[DFT (LDA)] thortveitite-type indium digermanate (space group C2/m), (100) in-plane biaxial strain of -2.4%: E(ε) − E(0) = 7.740 meV/atom, average in-plane stress (tensile positive) = -3.871 GPa
[DFT-PBEsol] intermetallic GaAlBi₂ (space group Pmm2), (001) in-plane biaxial strain of -1.5% (remark: doubtful): E(ε) − E(0) = 2.870 meV/atom
[PET-OMat-S (machine-learned potential)] CuPN2 (space group I-42d), +1.6% biaxial strain in the (100) plane: E(ε) − E(0) = 4.627 meV/atom, average in-plane stress (tensile positive) = 4.634 GPa
[DFT-HSE06] Hg₂Cu₄SiGeS₄Se₄ (space group P1), -2.4% biaxial (010) strain at constant perpendicular cell length (remark: doubtful: two programs disagree under PBEsol): E(ε) − E(0) = 13.57 meV/atom
[r²SCAN+D3(BJ)] Hf₅S₂Se₆Te₂ (space group P3m1), (0001) in-plane biaxial strain of +2.4%: E(ε) − E(0) = 11.49 meV/atom, average in-plane stress (tensile positive) = 2.986 GPa
[DFT-r2SCAN] zinc selenogallate (ZnGa₂Se₄) (space group Fd3̄m), -4.5% [110] uniaxial strain, lateral dimensions fixed: E(ε) − E(0) = 19.84 meV/atom, axial stress under uniaxial loading (tensile positive) = -6.668 GPa
[MACE-MPA-0 (machine-learned potential)] BaGd2Se3 (space group C2/m), +0.8% biaxial strain in the (100) plane: E(ε) − E(0) = 1.044 meV/atom, average in-plane stress (tensile positive) = 0.737 GPa
[AM05] hafnium(IV) silicate (HfSiO₄) (space group F4̄3m), +2.4% [110] uniaxial strain, lateral dimensions fixed: E(ε) − E(0) = 5.946 meV/atom, axial stress under uniaxial loading (tensile positive) = 3.401 GPa
[DFT-r2SCAN] Cd₄ZnS₄Se (space group P1), [010] axis strained uniaxially by -1%: E(ε) − E(0) = 0.492 meV/atom, axial stress under uniaxial loading (tensile positive) = -0.540 GPa
[MACE-MPA-0 (machine-learned potential)] Rb₄TeSSe₄ (space group Cm), +2.4% biaxial (100) strain at constant perpendicular cell length: E(ε) − E(0) = 3.548 meV/atom, average in-plane stress (tensile positive) = 0.595 GPa
[DFT-r2SCAN] AuCuCs₂Cl₂Br₄ (space group I4/mmm), [100] axis strained uniaxially by -2%: E(ε) − E(0) = 0.911 meV/atom, axial stress under uniaxial loading (tensile positive) = -0.456 GPa
[DFT-PBEsol] famatinite-type GaIn₃As₄, [001] axis strained uniaxially by +1.5%: E(ε) − E(0) = 0.994 meV/atom, axial stress under uniaxial loading (tensile positive) = 0.821 GPa